Calculated properties

We ran r2SCAN+rVV10 on a free-standing (-111) film of 5 cation layers cut from monoclinic (P21/c) Hf0.5Zr0.5O2 (Hf and Zr in alternate planes, with 1 HCl taken up on each face per 44 Å² cell) (remark: the same calculation in HSE06 missed its lab check; sensitive to the arrangement of H; the k-mesh can miss a band edge) and found that its ionisation potential from the bulk valence band maximum averaged over the two faces is 7.37 eV. When a free-standing (001) film of 6 cation layers cut from polar orthorhombic (Pca21) ZrO2 (polar axis c, in-plane lattice relaxed, with areas as cut, bare, faces named by its polarization as cut) is calculated with one-shot HSE06 on r2SCAN+rVV10 orbitals and geometries (remark: not checked against measurements; the film left that phase as it relaxed, and what it became depends on the search; the k-mesh can miss a band edge), the IE (positive polar face) is 9.05 eV, the IE of the P⁻ face is 9.04 eV, the depth of the conduction band minimum below the vacuum level of the positive polar face is 3.18 eV, the electron affinity (EA) on the face with negative polarisation charge is 3.18 eV and the calculated energy band gap (counting any surface states) is 5.86 eV. When a freestanding HfO$_{2}$ thin film with (111) surfaces and 5 cation layers derived from the cubic P-43m structure (in-plane lattice relaxed, with areas as cut, bare, held to its symmetry) is calculated with r2SCAN+rVV10 (remark: the same calculation in HSE06 missed its lab check; keeps its phase only while its symmetry is held; the k-mesh can miss a band edge), the E$_{vac}$ − E$_{VBM}$(bulk) on the side with the higher vacuum level is 7.91 eV and the ionisation potential from the bulk valence band maximum at the lower-vacuum-level face is 7.32 eV. We ran r2SCAN+rVV10 on a freestanding (210) film of orthorhombic TiO$_{2}$ (brookite, space group Pbca) with a thickness of 4 cation layers (9.2 x 5.4 x 5.1 Å reference cell for hkl, uncovered surfaces) (remark: the same calculation in HSE06 missed its lab check; the k-mesh can miss a band edge) and found that its ionisation potential from the bulk valence band maximum averaged over the two faces is 7.53 eV.